Simulation summary

zirconium disilicide in #63, Zn diffusing by the vacancy mechanism, on Si's site, paired with a Si vacancy, axes c < a < b by RPBE on r2SCAN geometries (remark: the same calculation in r2SCAN missed its lab check) -> diffusion activation energy at constant vacancy concentration 1.33 eV
gas-phase protolysis Ir(CH2CHCHCH2)Cp + N2H4 → Ir(CH2CHCHCH2)(NH2NH) + CpH by ωB97X-D3(BJ) -> activation entropy at 298 K and 1 bar relative to the separated reactants on the singlet surface -181.9 J/(mol K), ZPE(TS) − ΣZPE(isolated reactants) for the singlet path -8.0 kJ/mol
germanium, complex formed by substitutional As and substitutional B (As_{Ge}–B_{Ge}), at the measured lattice, charge 0, C3v symmetry, atom: the defect's B, with 3 Ge and 1 As as neighbours by r2SCAN meta-GGA -> on-site force constant along the stiffest axis (all other atoms fixed) 11.0 eV/Å², second-largest eigenvalue of the single-atom Hessian (all other atoms frozen) 11.0 eV/Å², on-site IFC (softest axis, other atoms fixed) 8.32 eV/Å²
bare Pd(111) surface, surface Pd atom (bonded to H and 9 Pd; level with the adsorbate-free surface's top heavy atom; one of 3 alike) beside the adsorbed product of the step NH3 → NH2* + H* (NH3 dissociates at a bond to H), areal coverage of 0.95 per square nanometer by r2SCAN ΔSCF on r2SCAN+rVV10 geometries (remark: the product may have lower forms) -> Pd 3d5/2 core-level binding energy (CLBE, Fermi-level reference, aligned to one measured peak) 335.06 eV, ΔBE(Pd 3d5/2) vs. the substrate peak -0.03 eV, initial-state part of BE(Pd 3d5/2) − BE(substrate Pd 3d5/2) -0.30 eV, final-state relaxation term in BE(Pd 3d5/2) − BE(substrate Pd 3d5/2) 0.27 eV
decomposition of SiH3Cl* to SiH2Cl* + H* over silicon-terminated tetragonal MoSi2(112) with preadsorbed bromine (6.5 atoms/nm²), slab cell with a surface area of 1.24 nm² by harmonic transition-state theory on r2SCAN+rVV10//rev-vdW-DF2 (remark: the same calculation in rev-vdW-DF2 missed its lab check on clean surfaces' barriers; the surface itself rearranges; the layer has a lower arrangement that the search missed; the barrier may be too high, as the path starts above the reactants' lowest state; the layer rearranges into a higher form than its reference, and a lower one may exist) -> log10(kf/s⁻¹) at 200 °C 2.0, log10(kf/s⁻¹) at 300 °C 3.7, log10(kf/s⁻¹) at 400 °C 4.9
clean wurtzite ZnO(10-10), C atom (in C4H12HfN2; bonded to 3 H and N; C-N 1.47 Å; one of 3 alike) of the adsorbed product of the step Hf(NMe2)3* → Hf(NMe2)2* + NMe2* (earlier: Hf(NMe2)4 dissociates at its bond to NMe2), areal coverage of 0.75 per square nanometer by r2SCAN ΔSCF on r2SCAN+rVV10 geometries (remark: not checked against measurements; bonds had lengthened beforehand, which the equation doesn't show; the product may have lower forms) -> core-level C 1s binding-energy shift relative to C bonded to 3 H and N in gaseous Hf(NMe2)4, a mean over 8 such atoms -0.26 eV, ΔBE_initial(C 1s) vs. C bonded to 3 H and N in gas-phase Hf(NMe2)4, 8-atom mean 0.83 eV, final-state part of the C 1s binding-energy shift vs. the mean of 8 C atoms bonded to 3 H and N in gas-phase Hf(NMe2)4 -1.09 eV
gallium mononitride in #186, N recoil, wurtzite, PKA bonded to 4 Ga, 192-atom supercell at 0 K, launched away from a bonded neighbor about 3° off that bond axis, 68° from the direction to a bonded neighbor, 107° from the c axis, impact parameter 1.4 Å with the N atom 4.3 Å ahead, single trajectory at a PKA energy of 17.2 eV by r2SCAN molecular dynamics -> potential energy relative to the perfect crystal at 2.92 fs 1.18 eV, potential energy relative to the perfect crystal at 3.66 fs 1.65 eV, potential energy relative to the perfect crystal at 5.14 fs 2.60 eV, potential energy relative to the perfect crystal at 8.24 fs 4.73 eV, potential energy relative to the perfect crystal at 11.57 fs 7.54 eV, potential energy relative to the perfect crystal at 17.44 fs 10.49 eV
clean (10-10)-oriented AlN surface, Cl atom (in Cl3Si; bonded to Si; Cl-Si 2.07 Å; one of 2 alike) of the adsorbed product of the step Si2Cl6 → SiCl3* + SiCl3* (SiCl3 = trichlorosilyl), areal coverage of 1.08 per square nanometer by HSE06 ΔSCF on r2SCAN+rVV10 geometries (remark: not checked against measurements; the product may have lower forms) -> Cl 2p3/2 core-electron binding energy shift (ΔCEBE) relative to Cl bound to Si in an isolated Si2Cl6 molecule -2.24 eV
amorphous InGaZnO_x (In/Ga/Zn molar ratio 2/3/1), Ga atom (bonded to 4 O; to 5 O without the defect; 3.90 Å from the defect) at an O vacancy holding one H (charge +1; as H on metal; the missing O was bonded to 1 In, 1 Ga and 2 Zn; nearest metals Zn at 1.9 Å, Zn at 2.0 Å, Ga at 2.1 Å, In at 2.4 Å and In at 3.3 Å) by LAK on r2SCAN geometries (remark: such values missed their lab check; a learned potential made the glass) -> nuclear quadrupole coupling constant C_Q of ⁷¹Ga -5.4 MHz
hydrogen-passivated Si(100)-2×1 surface with one hydrogen atom on each dimer atom, etch step (*Si)2(*SiH)Si• + CH3F(g) → (*Si)2(*SiH)SiF + CH3(g) (the dangling bond taking F from CH3F), A_cell = 1.18 nm² by r2SCAN+rVV10 (remark: its k-points omit Γ, so the gap may be too wide) -> slab HOMO energy vs. vacuum before the reaction step -5.10 eV, lowest unoccupied level of the slab relative to the vacuum level before reaction -3.97 eV, E_HOMO − E_vac of the slab (after the step, any gaseous product desorbed) -5.44 eV
alpha-cristobalite SiO2 (101) surface carrying 4.9 × 10¹⁴ single silanols/cm², band of the symmetric Al-C stretch of CH3 bonded to Al (one mode per cell) at the reacting site after the step O-SiMe3* + AlMe3 → O-AlMe2* + SiMe4 (earlier: SiMe3(NMe2) binds at O-H and loses NMe2 as HNMe2), 1.6 nm² per periodic cell by DFT (PBEsol) (remark: the product may have lower forms) -> mean bond length ⟨r⟩ of the stretching bonds 1.968 Å
β-Si3N4(0001) with 6.0 NH2/nm² and 6.0 NH/nm², band of the symmetric N-H stretch of hydrogen-bonded NH2 bonded to Hf and Si (one mode per cell) at the reacting site after the step N-H* + HfCl4 → N-HfCl3* + HCl, 1.5 nm² per periodic cell by rev-vdW-DF2 (remark: the product may have lower forms) -> mean bond length ⟨r⟩ of the stretching bonds 1.031 Å